Simulation summary

r²SCAN on r²SCAN+rVV10 geometries gives intact adsorbed Si(OEt)4 on clean (100) surface of MgO (coverage 0.71 per nm²) a ΔVL on adsorption with respect to the adsorbate-free substrate of -0.35 eV.